{"compound": "In5P3Sb2", "space_group": "C2, #5", "method": "PET-OMAD-S (machine-learned potential)", "bulk modulus B [GPa]": 54}
{"compound": "Ta2NbW5", "space_group": "P2/m, #10", "method": "PET-MAD-S 1.6 (machine-learned potential)", "bulk modulus B [GPa]": 196}
{"compound": "MgZnGa4O8", "space_group": "C2/m, #12", "system": "neutral vacancy on the gallium sublattice (6-fold site), 28-atom supercell, elemental reference states", "method": "r2SCAN", "defect formation enthalpy ΔHf [eV]": 9.39}
{"compound": "Zr2S", "space_group": "P-3m1", "system": "(11-20) surface, 3.5 Å film", "method": "PBEsol", "surface energy [J/m^2]": 1.75}
{"compound": "Ag2GeSTe2", "space_group": "Cmc21", "system": "(100) surface, 19.5 Å film", "method": "PBEsol", "theoretical smallest valence-to-conduction band gap at the same k-point [eV]": 0.268}
{"compound": "La4Cd2Zn2Sb3PO4", "space_group": "Fmm2", "method": "MACE-MPA-0 (machine-learned potential)", "S-wave velocity of the polycrystalline material [km/s]": 2.081, "θD^el [K]": 249.1}
{"compound": "MgCdZn2O4", "space_group": "I-4m2, #119", "system": "(100) surface plane, 4.4 Å thick", "method": "HSEsol", "ionization potential (IP) [eV]": 5.45}
{"compound": "Zn2Si2P3As", "space_group": "C2, #5", "system": "tellurium on the arsenic site, 1 out of 4", "method": "r2SCAN", "substitution energy [eV]": 1.56}
{"compound": "La3B4", "space_group": "Immm, #71", "system": "(100) surface plane, 7.9 Å thick", "method": "HISS", "work function φ [eV]": 2.42}
{"compound": "NaSc7C6", "space_group": "P1", "system": "close pair", "method": "MS1", "remark": "doubtful: it includes the strain energy of another functional's geometry", "energy of the pair relative to the two isolated defects [eV]": 0.203}
{"compound": "Co3Pt2Al", "system": "slab cut parallel to the (110) plane, film thickness ca. 8 Å, Miller indices {110} in the underlying tetragonal lattice, Ti substitution at the outermost Al positions", "method": "SOGGA", "net spin moment [Bohr magnetons per atom]": 0.71}
{"compound": "Ba2La2NiTe2O12", "space_group": "R-3", "system": "neutral La vacancy, 38-atom cell, from the pure elements", "method": "HSE06", "remark": "doubtful: it includes the strain energy of another functional's geometry", "defect formation enthalpy ΔHf [eV]": 15.14}
{"compound": "TiMoS4", "space_group": "Cm", "method": "rev-vdW-DF2", "formation enthalpy [eV per atom]": -1.15}
{"compound": "dichromium boride", "space_group": "I4/mcm, #140", "system": "(100) surface plane, 5.1 Å thick", "method": "PBEsol+SOC", "remark": "doubtful: the result may owe much to the strain of another method's geometry", "work function φ [eV]": 3.80, "experimental value": "Cr2B (phase not stated): work function = 2.58 eV (298 K)"}
{"compound": "Cu3Ge", "space_group": "Pm-3m", "system": "(311) surface, 5.5 Å film", "method": "PBEsol", "work function φ [eV]": 4.54, "experimental value": "Cu3Ge (ε1, orthorhombic, Pmmn): work function = 4.47 eV (film, epitaxial on c-plane sapphire, average, calibrated against HOPG, KPFM)"}
{"compound": "Ca2Pd3Ga", "space_group": "R-3m, #166", "system": "tantalum on the calcium site, doped with 12.5% tantalum", "method": "LDA", "D(E) averaged from about 0.4 eV below to about 0.4 eV above EF [states/eV per atom]": 0.513}